Computed values

Within r2SCAN, Sn4AgRh3Ba2 [P-4m2] is found to have a mass density of 8.03 g/cc.
Within r2SCAN, alpha-FASnI3 [Amm2] is found to have an average QTAIM atomic volume of Sn of 26.0 Å^3, an average QTAIM atomic volume of C of 7.9 Å^3, an average QTAIM atomic volume of N of 17.5 Å^3, an average QTAIM atomic volume of H of 4.4 Å^3 and an average QTAIM atomic volume of I of 53.2 Å^3.
Within r2SCAN+rVV10, SrSHI [P6_3mc] is found to have an E_f of -1.4 eV/atom.
Within r2SCAN, Ga4MnSc [Pmma] is found to have a NN Mn–Ga separation of 2.56 Å, a Ga–Ga nearest-neighbor distance of 2.62 Å and a NN Sc–Ga separation of 2.83 Å.
Ca4RhCu3 [Pmm2] was studied in r2SCAN, where its Rh-site Vzz equals 2.56 ×10²¹ V/m² and its (Vxx − Vyy)/Vzz at the Rh site equals 0.32.
SnAg2 [C2/m] was studied in r2SCAN, where its average QTAIM atomic volume of Ag equals 18.9 Å^3 and its average QTAIM atomic volume of Sn equals 21.9 Å^3.
Within r2SCAN, GaIr2CaP [P4/nmm] is found to have an interband ε2 at 3 eV of 12 and an interband ε2 at 5 eV of 6.8.
Within r2SCAN, SnCo2Sc2 [Immm] is found to have an unscreened Drude plasma frequency ħω_p of 3.10 eV, a smallest eigenvalue of the unscreened plasma frequency tensor of 1.97 eV, a lowest plasmon frequency of 14.18 eV, a fraction of incident sunlight absorbed by an opaque specimen of 45 %, a VLT (10 nm film) of 23 % and a bandwidth of hyperbolic dispersion of 0.00 eV.
Fe2CoKBr8 [P1] was studied in r2SCAN+U+rVV10, where its K 3p PDOS per atom integrated over occupied states equals 6.0, its normalized first moment of the occupied K 3p projected density of states about the VBM equals -12.79 eV, its Co 3d PDOS per atom integrated over occupied states equals 7.3, its normalized first moment of the occupied Co 3d projected density of states about the VBM equals -4.04 eV, its Fe 3d PDOS per atom integrated over occupied states equals 6.1 and its normalized first moment of the occupied Fe 3d projected density of states about the VBM equals -4.96 eV.
Within r2SCAN, CsKCl6 [P2/m] is found to have a non-SOC r2SCAN band gap of 2.59 eV.
Within r2SCAN+rVV10, BeB2H8 [C2/c] is found to have an E_f of -0.1 eV/atom.
Au5AgMg6 [Cmmm] was studied in r2SCAN, where its E_f equals -0.6 eV/atom.
Within r2SCAN, OsSmSi3 [I4mm] is found to have an interband ε2 at 0.5 eV of 9.9, an interband ε2 at 0.75 eV of 14, an interband ε2 at 1 eV of 32, an interband ε2 at 1.25 eV of 30, an interband ε2 at 1.5 eV of 24 and an interband ε2 at 2 eV of 24.
NiMg2O3 [Immm] was studied in r2SCAN+U, where its effective hole mass parallel to a equals 0.84 mₑ, its effective mass of holes in the c direction equals 3.6 mₑ and its hole mass along the b-axis equals 12 mₑ.
Li4Pu3ZrS8 [R-3m] was studied in r2SCAN, where its Pu-projected spin moment magnitude from a calculation with spin-orbit coupling equals 4.61 μ_B, its Zr-projected spin moment magnitude from a calculation with spin-orbit coupling equals 0.27 μ_B and its net spin moment with SOC equals 15.53 μB per formula unit.
C13H12Cl2N4OS [P-1] was studied in r2SCAN+rVV10 shifted to the HSE06 gap, where its 589 nm refractive index for polarization 19° off the c-axis equals 1.62, its n(589 nm) at 43° from the b axis equals 1.90 and its refractive index at 589 nm for light polarized at 43° to a equals 2.03.
Li2Cu2PoO6 [C2/m] was studied in r2SCAN, where its hole mass along the b-axis equals 10 mₑ, its effective mass of holes at 11° to the bc-plane normal equals 11 mₑ and its hole eff. mass (11° from c) equals 33 mₑ.
Within r2SCAN, PdK2O3 [P6_3/mcm] is found to have an in-plane electron effective mass m*ab of 7.0 mₑ and an electron effective mass along c of 1.4 mₑ.
AlAcSrS4 [P2_1/m] was studied in r2SCAN+rVV10, where its E_f equals -2.1 eV/atom.
Within r2SCAN, TiV2As3 [Pmc21] is found to have a volume per atom of 16 Å3/atom.
Within r2SCAN, Y2NiGa3 [Cm] is found to have an unscreened Drude plasma frequency ħω_p of 3.31 eV, a smallest eigenvalue of the unscreened plasma frequency tensor of 2.65 eV, a lowest plasmon frequency of 14.09 eV, a fraction of incident sunlight absorbed by an opaque specimen of 45 %, a VLT (10 nm film) of 26 % and a bandwidth of hyperbolic dispersion of 0.00 eV.
Within r2SCAN, BiGaPt2Zr2 [I-42d] is found to have a volume per atom of 21 Å3/atom.
Within r2SCAN, GaCo2Ho6 [Immm] is found to have a Ga 4p PDOS per atom integrated over occupied states of 2.6 and an occupied Ga 4p band center relative to the Fermi level of -1.71 eV.
Mg14ZnSb [Amm2] was studied in r2SCAN, where its number of interstitial electrons per formula unit equals 4.77.